MoO2Cl2 adsorbed on a full inhibitor layer of hexafluoroacetylacetone (enol) (bound by Hhfac → C5HO2F6* + ½ H2; 2.8 per nm²) on clean (100) surface of TiN (lateral cell area: 1.78 nm²) was studied in rev-vdW-DF2//r2SCAN+rVV10 (remark: not checked against measurements; its electronic state is in doubt), where its molecular adsorption energy (negative if bound) equals -0.28 eV. Ge at the Σ5 (001) twist GB in bcc Mo (solute coverage of one atom per 0.99 nm²) was studied in RPBE (remark: only its sign in r2SCAN was checked against measurements), where its Rice-Wang change in the work of separation per solute atom (negative if embrittling) (solute at its most stable site on either fracture surface) equals -1.47 eV. Within r2SCAN+rVV10//rev-vdW-DF2, splitting of chemisorbed CH3CH2CH2C into adsorbed CH3CH2CHC and a hydrogen adatom on Si-terminated NbSi2(10-12) (remark: the same calculation in rev-vdW-DF2 missed its lab check) is found to have an activation barrier from the adsorbed reactant of 0.87 eV. Within r2SCAN ΔSCF, a pair made of a C dopant on an O site and a N dopant on an O site in monoclinic Ga2O3 (charge -1, on the O site with 3 Ga at 1.84 to 1.94 Å, atom: N with 1 C at 1.56 Å and 3 Ga at 1.92 to 2.00 Å, part of the defect) (remark: such values missed their lab check) is found to have a core-level N 1s binding-energy shift (relative to N on O's site at charge -1) of 1.78 eV, an initial-state part of the N 1s shift (relative to N on O's site at charge -1) of 1.78 eV and a final-state (screening) part of the N 1s shift (relative to N on O's site at charge -1) of 0.00 eV. Within PBE0-D4//rev-vdW-DF2, solid Ga2(tmeda)(Me)6 (molecular crystal, space group P21/c, 2 formula units per primitive cell) (remark: the same calculation in rev-vdW-DF2 missed its lab check on differences between like compounds; melting and decomposition are ignored; this method overstates metal-organics' vapor pressures, on average over tenfold; a very soft mode may overstate the entropy and pressure) is found to have a log10 of the vapor pressure in Pa (25 °C) of -0.5, a log10 of the vapor pressure in Pa (50 °C) of 0.9, a log10 of the vapor pressure in Pa (100 °C) of 3.2, a log10 of the vapor pressure in Pa (150 °C) of 5.0 and a sublimation temperature at a vapor pressure of 1 Torr of 347 K. Within G0W0 from r2SCAN + r2SCAN relaxation energies, a Pd dopant on an Al site in zinc-blende AlAs (remark: less sure for a partly filled d or f shell; not converged with the cell's size; not checked against measurements) is found to have a transition level above valence band (+1/0) of 0.65 eV. the gas-phase oxidative addition MoI4 + NH3 → MoH(NH2)I4 was studied in PW6B95-D3(BJ)//ωB97X-D3(BJ) (remark: the same calculation in ωB97M-V missed its lab check on transition metals' reaction enthalpies), where its reaction enthalpy at 298 K equals 91.4 kJ/mol. LiPt3B [P-62m] (r2SCAN structure) was studied in LAK, where its mean Fermi velocity equals 7.39 ×10⁵ m/s. the short-circuited W(110)/Pca2_1-Hf0.5Zr0.5O2(001)/W(110) heterostructure (8 cation planes thick, ordered alloy, bcc W strained to fit the film, abrupt single-domain model, polarization counted from cubic fluorite, with Y in place of all the outermost cations and 1/2 O removed for each outermost cation at its top interface, polarized toward the top interface, planes counted from the interface that the polarization points away from) was studied in r2SCAN+rVV10 (remark: not checked against measurements), where its out-of-plane polar cation-anion offset in cation plane 2 equals 0.25 Å, its out-of-plane polar cation-anion offset in cation plane 3 equals 0.26 Å, its out-of-plane polar cation-anion offset in cation plane 4 equals 0.27 Å, its out-of-plane polar cation-anion offset in cation plane 5 equals 0.27 Å, its out-of-plane polar cation-anion offset in cation plane 6 equals 0.26 Å and its out-of-plane polar cation-anion offset in cation plane 7 equals 0.25 Å. Within RPBE//r2SCAN+rVV10, the reaction BH3(g) → BH2* + H* (dissociative adsorption) at the two atoms of one dimer (bare Ge and bare Ge) on otherwise H-covered Ge(001)-2×1 (2.56 nm² cell) (remark: r2SCAN+rVV10 missed its lab check on barriers; other bonds change too) is found to have a reverse barrier of 0.30 eV. Within rev-vdW-DF2//r2SCAN+rVV10, the reaction OH* + BuPO3H2 → O2P(OH)Bu* + H2O (BuPO3H2 = butylphosphonic acid) on OH-terminated disordered RuO2 layer on Ru(0001) at 3.8 OH/nm², modelling native ruthenium oxide (lateral cell area: 1.57 nm²) (remark: not checked against measurements; its electronic state is in doubt; one patch of a glass that a learned potential made; the path is probably at a poor site) is found to have a reaction energy (from the separated reactants to the adsorbed products) of -1.62 eV, a reaction energy (from the separated reactants to the separated products) of -0.53 eV and a desorption energy of the gaseous product of 1.09 eV. The reaction (O)2Zr(NEtMe)2* + H2O → (O)2Zr(NEtMe)(OH)* + HNEtMe (co-reactant's ligand exchange; following O-H* + Zr(NEtMe)4 → O-Zr(NEtMe)3* + HNEtMe and then O-H* + O-Zr(NEtMe)3* → (O)2Zr(NEtMe)2* + HNEtMe; the grafted Zr is bonded to four O of the surface) on hydroxylated m-ZrO2(-111) with 4.5 bridging OH groups per nm² (1.33 nm² slab cell) was studied in r2SCAN+rVV10 (remark: not checked against measurements; the reference surface relaxed to a lower form), where its adsorption energy before reaction (negative if bound) equals -1.43 eV, its reaction energy (from the separated reactants to the separated products) equals 0.66 eV, its reaction energy (from the separated reactants to the separated products, at the best site found) equals -0.44 eV, its reaction energy (from the separated reactants to the adsorbed products, before desorption) equals -1.32 eV and its desorption energy of the gaseous product equals 1.98 eV. the isolated neutral V–Zr diatomic system (best candidate found for the electronic ground state) was studied in scalar-relativistic r2SCAN, where its energy of the next electron configuration found above the lowest (0.25 Å apart) equals 0.06 eV, its energy of the next electron configuration found above the lowest (0.3 Å apart) equals 0.73 eV, its energy of the next electron configuration found above the lowest (0.45 Å apart) equals 0.02 eV, its energy of the next electron configuration found above the lowest (1 Å apart) equals 0.15 eV, its energy of the next electron configuration found above the lowest (1.1 Å apart) equals 0.69 eV and its energy of the next electron configuration found above the lowest (1.4 Å apart) equals 0.53 eV. A free-standing [111] NW (diameter 0.59 nm) of CoSi [No. 198] (wire stoichiometry Co10Si10, 20 atoms in the 1D unit cell, temperature 300 K, axial current flow) was studied in r2SCAN meta-GGA (remark: not checked against measurements; a lower magnetic state may have been missed; magnetic here, unlike the bulk, perhaps spuriously), where its ballistic conductance (Fermi level shifted by -0.2 eV) equals 2.09 G₀, its ballistic conductance (Fermi level shifted by -0.1 eV) equals 0.977 G₀, its ballistic conductance (Fermi level shifted by +0.1 eV) equals 0.920 G₀ and its ballistic conductance (Fermi level shifted by +0.2 eV) equals 0.448 G₀. The reaction Hf* + F* + NH3(g) → Hf(NH2)* + HF(g) at a top Hf atom (originally bonded to already come out onto the surface, 6.3 Å from its site, and has 6 F) on F-covered monoclinic HfO2(-111), 18.3 F atoms/nm² (rebuilt surface geometry, in-plane cell area 1.31 nm²) was studied in r2SCAN+rVV10 (remark: not checked against measurements; the surface has many rebuilt forms, and lower ones may exist; the surface is metastable, as it has a lower form), where its reaction energy of the ligand's uptake equals 0.91 eV. the reaction CCHCHCHC* → CHCHCHC* + C* on Ru(10-11) was studied in harmonic transition-state theory on r2SCAN+rVV10//rev-vdW-DF2 (remark: the same calculation in rev-vdW-DF2 missed its lab check on barriers), where its log10 of the forward rate constant in s⁻¹ (200 °C) equals -1.5, its log10 of the forward rate constant in s⁻¹ (300 °C) equals 1.1, its log10 of the forward rate constant in s⁻¹ (400 °C) equals 2.9 and its log10 of the backward rate constant in s⁻¹ (300 °C, per site at unit coverages) equals -5.0. Within r2SCAN with a full core hole, an O atom (of a hydroxyl; neighbours In at 2.11 Å (which has 5 O), In at 2.14 Å (6 O); H at 0.988 Å; 0.99 Å from the defect) at interstitial H (charge +1; as a hydroxyl; nearest metals In at 2.4 Å, In at 2.6 Å, In at 2.8 Å, In at 2.9 Å and In at 3.4 Å) in a-InGaZnO (In:Ga:Zn = 3:1:2) (remark: such values missed their lab check; a learned potential made the glass) is found to have a shift of the onset of the O K-edge absorption (relative to the same atom without the defect) of 1.67 eV and a shift of the centroid of the O K-edge absorption (relative to the same atom without the defect) of 1.13 eV. An In atom (neighbours O at 2.11, 2.13, 2.14, 2.15 and 2.16 Å; nearest metal Zn at 3.03 Å; 3.25 Å from the defect) at an O vacancy (charge +1; the missing O was bonded to 1 In, 1 Ga and 1 Zn; nearest metals Ga at 1.7 Å, In at 2.0 Å, Zn at 2.3 Å, In at 3.2 Å and Zn at 3.4 Å) in a-InGaZnO (In:Ga:Zn = 4:2:3) was studied in LAK on r2SCAN geometries (remark: a learned potential made the glass; this form is never the stable one in HSE06), where its net s spin on the atom (in its PAW sphere) equals -0.001 electrons, its net p spin on the atom (in its PAW sphere) equals -0.002 electrons and its net d spin on the atom (in its PAW sphere) equals 0.000 electrons. The reaction [C4H10O3P]* + Ru(tmm)(CO)3 → [C4H10O3P]Ru(tmm)(CO)2* + CO (Ru(tmm)(CO)3 = tricarbonyl(trimethylenemethane)ruthenium) at a full inhibitor layer of butylphosphonic acid (bound by BuPO3H2 + OH* → PC4H10O3* + H2O; 5.6 per nm²) on Cu2O(100) with 5.6×10¹⁴ cm⁻² bridging OH (copper native oxide model) (surface cell area 1.43 nm², p = 10 Pa) was studied in transition-state theory on HSE06-D3(BJ)//r2SCAN+rVV10 (remark: not checked against measurements; from a constrained structure, not a true saddle; with estimated vibrations), where its Arrhenius activation energy of the reaction from the adsorbed state (250 °C) equals 7.33 eV, its log10 of the rate constant of the reaction from the adsorbed state in s⁻¹ (250 °C) equals -57.7 and its log10 of the reaction probability per collision (250 °C) equals -72.7. Within optB88-vdW//rev-vdW-DF2, the reaction Al(N(CH3)2)3I* → Al(N(CH3)2)2I* + N(CH3)2* on Al-terminated γ-TiAl(110) (remark: this method puts whole depositions too far uphill) is found to have a reaction energy (each species adsorbed separately) of -0.57 eV. A pair made of substitutional Au and substitutional C in diamond cubic Si [No. 227] (total magnetic moment 0 μB for q = +1 and 1 μB for q = 0) was studied in r2SCAN + one-dimensional multiphonon theory with HSE06 coupling (remark: such values missed their lab check badly, and real capture can be far faster), where its direct multiphonon capture cross-section at 300 K (hole capture at charge 0) equals 1.2e-14 cm². Within transition-state theory on optB88-vdW//r2SCAN+rVV10, the reaction [C2F3O2]* + Ru(EtCp)2 → EtCp* + [C2F3O2]Ru(EtCp) (Ru(EtCp)2 = bis(ethylcyclopentadienyl)ruthenium) at a full inhibitor layer of CF3COOH (bound by CF3COOH + OH* → C2O2F3* + H2O; 3.4 per nm²), less one molecule per cell, on a-SiO2 with a surface OH coverage of 4.1 per nm² (surface cell area 1.45 nm², p = 10 Pa) (remark: not checked against measurements; a higher saddle may lie on the way; from a constrained structure, not a true saddle; one patch of a glass that a learned potential made; the by-product is still bonded; the separated products may be too high; the slab has a lower form; with estimated vibrations) is found to have a log10 of the net rate per site in s⁻¹, ignoring competing reactions (150 °C) of -26.1, a log10 of the net rate per site in s⁻¹, ignoring competing reactions (250 °C) of -20.5 and a log10 of the net rate per site in s⁻¹, ignoring competing reactions (350 °C) of -16.7. Ag substituting for Al at the Σ3 (112)[1-10] symmetric tilt grain boundary in CsCl-type NiAl (1.24 solute atoms per nm²) was studied in RPBE (remark: not checked against measurements), where its segregation energy from the same sort of site in bulk NiAl (negative if bound) (most stable site) equals -0.35 eV. Within LAK, MgGa2 [No. 194] (r2SCAN-relaxed structure) is found to have a ballistic conductance per area (across the (0001) plane) of 0.351 ×10¹⁵ S/m², a ballistic conductance per area (across the (10-10) plane) of 0.449 ×10¹⁵ S/m², a ballistic conductance per area (across the (11-20) plane) of 0.462 ×10¹⁵ S/m² and a ballistic conductance per area (across the (10-11) plane) of 0.439 ×10¹⁵ S/m². Within HSE06 hybrid DFT, a N dopant on an O site in rutile GeO2 (charge +2, spin 1/2, about C1 symmetry, nucleus: Ge with 5 O at 1.76 to 2.18 Å and 1 N at 1.86 Å, 1.86 Å from the atom with the most spin) (remark: this charge is never the stable one; the isotropic part lacks core polarization) is found to have an isotropic ⁷³Ge hyperfine coupling a of 15.2 MHz and an axial ⁷³Ge hyperfine coupling b (A∥ = a + 2b) of 0.15 MHz. Tetrakis(dimethylamido)zirconium adsorbed on a full inhibitor layer of acetylacetone (enol) (bound by Hacac → C5H7O2* + ½ H2; 2.7 per nm²) on pristine Cu(111) (lateral cell area: 1.48 nm²) was studied in transition-state theory on r2SCAN+rVV10 (remark: not checked against measurements; with estimated vibrations), where its log10 of the rate constant of molecular desorption in s⁻¹ (150 °C) equals 11.9. gaseous Ge(OH)(acac) (name: (acetylacetonato)(hydroxo)germanium) was studied in binary-encounter-Bethe (BEB) theory on Hartree-Fock orbitals with an ωB97M-V threshold (remark: not checked against measurements), where its total electron-impact ionization cross section at 10 eV equals 0.263 Å², its total electron-impact ionization cross section at 12 eV equals 0.915 Å², its total electron-impact ionization cross section at 15 eV equals 2.19 Å², its total electron-impact ionization cross section at 20 eV equals 5.63 Å², its total electron-impact ionization cross section at 30 eV equals 11.4 Å² and its total electron-impact ionization cross section at 50 eV equals 16.6 Å². Within transition-state theory on PBE0-D3(BJ), the gas-phase reaction GaF3 + H2S → GaF2(SH) + HF (remark: not checked against measurements; the saddle lies below the separated products; the reactants first form a complex; the barrier from the reactants' complex may be much higher) is found to have a log10 of the rate per molecule in s⁻¹ under 100 Pa of the co-reactant (300 °C) of 6.6 and a log10 of the rate per molecule in s⁻¹ under 100 Pa of the co-reactant (400 °C) of 6.0. Within HSE06 hybrid DFT, an O dopant on a N site in β-Si3N4 [No. 176] (charge -2, spin 1/2, on the N site with 3 Si at a mean 1.74 Å, about C1 symmetry, nucleus: O with 2 Si at 1.65 to 1.68 Å, part of the defect, 1.65 Å from the atom with the most spin) (remark: this charge is never the stable one) is found to have a net p spin on the atom (in its PAW sphere) of 0.034 electrons. Within DFT (PBEsol), rutile-phase TiO2 ((001) film at +0.5% biaxial strain, space group I212121, the ideal rutile cell's axes a ≤ b, single domain at 0 K and fixed strain) (remark: the same calculation in r2SCAN+rVV10 missed its lab check; its symmetry isn't settled; undoped rutile TiO2 comes out much too soft) is found to have a permittivity between fields of ±1 MV/cm (normal to the film) of 447, a polarization induced by 1 MV/cm (normal to the film) of 39.49 μC/cm² and an energy density stored at 1 MV/cm (normal to the film) of 12.39 J/cm³. the gas-phase dissociative electron attachment e⁻ + Se(NMe2) → Se + NMe2⁻ was studied in r2SCAN-D4//ωB97X-D3(BJ) (remark: not checked against measurements), where its thermochemical threshold energy at 0 K equals 2.06 eV. An O atom (bonded to 2 In, 1 Ga and 1 Zn; 3.50 Å from the defect) at an O vacancy (charge +2; the missing O was bonded to 2 In, 1 Ga and 1 Zn; nearest metals Ga at 2.1 Å, In at 2.3 Å, Zn at 2.5 Å, In at 2.7 Å and Ga at 3.6 Å) in amorphous In-Ga-Zn oxide (In:Ga:Zn = 1:3:2) was studied in r2SCAN meta-GGA (remark: not checked against measurements; a learned potential made the glass; includes a lasting rearrangement of the glass; without the cell's charged background, about 0.2 eV higher per unit of positive charge; with the core hole its sign may differ), where its initial-state O 1s binding-energy shift (relative to its element's mean in the defect-free film) equals 0.16 eV and its initial-state O 1s binding-energy shift (relative to the same atom without the defect) equals -0.10 eV.